{"compound": "BaSrPb6", "space_group": "Fm-3m", "method": "PET-OMAD-S (machine-learned potential)", "remark": "doubtful: the cell and its end members may not have kept one structure", "ΔH_mix relative to SrPb3 (Pm-3m) and BaPb3 (Pm-3m) [meV atom⁻¹]": 2.260}